First-principles data

With hybrid DFT (HSE06), we obtain for Sc4Ir2Au (R-3m) a D(E) averaged from about 0.4 eV below to about 0.4 eV above E_F of 0.440 states/eV per atom.
Calculations on NiCo4Fe3B4 (Amm2, orthorhombic) with HISS yield a D(E) averaged from about 0.4 eV below to about 0.4 eV above E_F of 0.173 states/eV per atom, a spin polarisation of the electronic states near the Fermi level of 23.55 % and a maximum site-projected spin moment of 3.208 μ_B.
With DFT (r2SCAN), we obtain for Sc3AsSe2 (C2/m, monoclinic) a D(E) averaged from about 0.4 eV below to about 0.4 eV above E_F of 0.488 states/eV per atom, a modulus of rigidity (Hill average) of 53.06 GPa, a VRH Young's modulus of 132.2 GPa, a Hill-averaged Poisson ratio of 0.246, a longitudinal wave speed c_L in a polycrystal of 5.626 km/s and a transverse acoustic velocity v_T in polycrystalline form of 3.266 km/s.
With MN12-L, we obtain for Si7C5Ge2 (I-4m2, tetragonal) a D(E) averaged from about 0.4 eV below to about 0.4 eV above E_F of 0.158 states/eV per atom.
With DFT (r2SCAN), we obtain for a Zn-on-Ga substitution (ZnGa) (5-fold site) in Ga4PdSc (P21/m, monoclinic) (substituted fraction x = 1/16) a D(E) averaged from about 0.4 eV below to about 0.4 eV above E_F of 0.282 states/eV per atom.
With HSE12, we obtain for Al4Ga3MgCa2 (P-4m2, tetragonal) a D(E) averaged from about 0.4 eV below to about 0.4 eV above E_F of 0.198 states/eV per atom.
Calculations on a neutral Ge interstitial (Ge_i) in CuCaSrGe2Si (Fmmm, orthorhombic) (simulation box of 24 atoms) with DFT (PBEsol) yield a D(E) averaged from about 0.4 eV below to about 0.4 eV above E_F of 0.298 states/eV per atom.
Calculations on La8P4S3 (C2/m, monoclinic) with DFT (LDA) yield a D(E) averaged from about 0.4 eV below to about 0.4 eV above E_F of 0.612 states/eV per atom.
Calculations on RhMoZr2 (Fm-3m, cubic) with optB86b-vdW (remark: doubtful) yield a D(E) averaged from about 0.4 eV below to about 0.4 eV above E_F of 0.869 states/eV per atom.
With DFT (r2SCAN), we obtain for SnNi14Mn (P4/mmm, tetragonal) a D(E) averaged from about 0.4 eV below to about 0.4 eV above E_F of 0.997 states/eV per atom, a spin polarisation of the electronic states near the Fermi level of -64.92 % and a maximum site-projected spin moment of 3.723 μ_B.
Calculations on a Cr-on-Mn substitution (CrMn) in G-phase Al12Mn (substituted fraction x = 1/4) with MS-B86bl yield a D(E) averaged from about 0.4 eV below to about 0.4 eV above E_F of 0.298 states/eV per atom.
With OFR2, we obtain for a Te-on-S substitution (TeS) (site 1 of 2) in Sc4S3 (Cmmm, orthorhombic) (substituted fraction x = 1/12) a D(E) averaged from about 0.4 eV below to about 0.4 eV above E_F of 0.586 states/eV per atom.
Calculations on a Co-on-Cu substitution (CoCu) in CuRh2 (P-3m1, trigonal) (substituted fraction x = 1/9) with DFT (r2SCAN) yield a D(E) averaged from about 0.4 eV below to about 0.4 eV above E_F of 1.182 states/eV per atom, a spin polarisation of the electronic states near the Fermi level of -1.98 % and a maximum site-projected spin moment of 2.157 μ_B.
With vdW-DF3-opt1, we obtain for an O-on-N substitution (ON) (site 6 of 7) in TiZr5HfN7 (Cm, monoclinic) (substituted fraction x = 1/21) a D(E) averaged from about 0.4 eV below to about 0.4 eV above E_F of 0.352 states/eV per atom.
With DFT (LDA), we obtain for the neutral O interstitial (O_i) in vanadium digermanide (VGe2) (I4/mmm, tetragonal) (simulation box of 27 atoms) a D(E) averaged from about 0.4 eV below to about 0.4 eV above E_F of 0.485 states/eV per atom.
Calculations on PtIn5 (I4/mcm) with BEEF-vdW yield a D(E) averaged from about 0.4 eV below to about 0.4 eV above E_F of 0.295 states/eV per atom.
With BEEF-vdW, we obtain for NbRb2Br4I2 (I4/mmm, tetragonal) (remark: doubtful: a missing or small moment may come from starting with too little spin, or none) a D(E) averaged from about 0.4 eV below to about 0.4 eV above E_F of 0.789 states/eV per atom.
Calculations on a neutral vacant Au site (VAu) (next to 2 Ag and 10 Au) in Ag2Au7 (P-31m, trigonal) (simulation box of 27 atoms) with r2SCAN+SOC (remark: doubtful) yield a D(E) averaged from about 0.4 eV below to about 0.4 eV above E_F of 0.329 states/eV per atom.
Calculations on InHgPd2Sc4 (C2/m, monoclinic) with SOGGA yield a D(E) averaged from about 0.4 eV below to about 0.4 eV above E_F of 0.844 states/eV per atom.
Calculations on a Fe-on-Co substitution (FeCo) (site 1 of 3) in NiPt3Co2 (P4/mmm, tetragonal) (dopant: Fe, 25%) with DFT (r2SCAN) yield a D(E) averaged from about 0.4 eV below to about 0.4 eV above E_F of 0.891 states/eV per atom, a spin polarisation of the electronic states near the Fermi level of -63.32 %, a total magnetic moment per cell of 13.4 μ_B and a maximum site-projected spin moment of 3.288 μ_B.
With optB88-vdW, we obtain for Co2La2Mg (P4/mbm, tetragonal) a D(E) averaged from about 0.4 eV below to about 0.4 eV above E_F of 1.272 states/eV per atom.
Calculations on Ta2Sc4B3C (P1, triclinic) with hybrid DFT (HSE06) yield a D(E) averaged from about 0.4 eV below to about 0.4 eV above E_F of 0.445 states/eV per atom and a mixing energy relative to Sc2TaC2 and Sc2TaB2 in the C2/c structure of -2.567 meV per atom.
Calculations on a neutral vacant Y site (VY) in YB (R-3m, rhombohedral) (simulation box of 28 atoms) with AM05 yield a D(E) averaged from about 0.4 eV below to about 0.4 eV above E_F of 0.701 states/eV per atom.
Calculations on the neutral C interstitial (C_i) in Bi3Yb4 (I-43d, cubic) (simulation box of 28 atoms) with DFT (PBEsol) (remark: doubtful: the average over energy may be far from the value at the Fermi level itself, and can even change the other way) yield a D(E) averaged from about 0.4 eV below to about 0.4 eV above E_F of 7.659 states/eV per atom.
With r2SCAN+D3(BJ), we obtain for a neutral Nb vacancy in NbW2Mo5 (I4/mmm) (32-atom cell) a D(E) averaged from about 0.4 eV below to about 0.4 eV above E_F of 0.567 states/eV per atom.
Calculations on VTa8N9 (Cc, monoclinic) (intermediate pair) with DFT (r2SCAN) yield a D(E) averaged from about 0.4 eV below to about 0.4 eV above E_F of 0.053 states/eV per atom.
With hybrid DFT (HSE06), we obtain for AlCuAgSc (F-43m, cubic) a D(E) averaged from about 0.4 eV below to about 0.4 eV above E_F of 0.301 states/eV per atom.
With GAM, we obtain for a neutral Ta-on-Hf antisite defect (TaHf) in TaHfB4 (P6/mmm, hexagonal) (simulation box of 54 atoms) a D(E) averaged from about 0.4 eV below to about 0.4 eV above E_F of 0.245 states/eV per atom.
Calculations on Hg substituting for Al in WMo2Al (Fm-3m) (25% Hg) with DFT (PBEsol) yield a D(E) averaged from about 0.4 eV below to about 0.4 eV above E_F of 0.786 states/eV per atom.
With DFT (PBEsol), we obtain for the neutral H interstitial (H_i) in PtSeTe (C2/m, monoclinic) (simulation box of 36 atoms) a D(E) averaged from about 0.4 eV below to about 0.4 eV above E_F of 0.354 states/eV per atom.
With DFT (r2SCAN), we obtain for Zr3YN4 (Cmmm, orthorhombic) a D(E) averaged from about 0.4 eV below to about 0.4 eV above E_F of 0.279 states/eV per atom.
Calculations on L12 Rh3Ti with vdW-DF-C09 yield a D(E) averaged from about 0.4 eV below to about 0.4 eV above E_F of 0.919 states/eV per atom.